r²SCAN+U+rVV10 predicts that Cl5FeW (C2/m) has a largest atomic moment of 3.56 μB, a magnetisation of 0.00 T and a lead of parallel spins over the best other order of -18.5 meV per magnetic atom.

r²SCAN+D4 predicts that BiCl2F (Pnma) has a density of 5.53 g/cm³ and an energy above competing phases of 15 meV/atom.

r²SCAN+rVV10 gives Cs2WS4 (Ama2) a magnetic moment of 0.0 μB/atom.

PBE predicts that tetragonal scheelite thallium perrhenate has a formation energy of -1.6 eV/atom.

r²SCAN+U+rVV10 gives NiMnO2(OH)2 (Pm) a largest atomic moment of 2.54 μB, a magnetisation of 0.00 T and a lead of parallel spins over the best other order of -37 meV per magnetic atom.

r2SCAN gives Ag2F6Sb (F-43m) (spin polarisation off) a calculated least direct gap of 2.89 eV.

r2SCAN predicts that AuGaHg2O4 (P2/m) has a density of 10.13 g/cm³, an energy above competing phases of 146 meV/atom, a cohesive energy of 3.05 eV/atom and a states at Fermi level of 0.055 per eV per atom.

r²SCAN+U gives CrF6KZn (R-3m) a density of 3.66 g/cm³.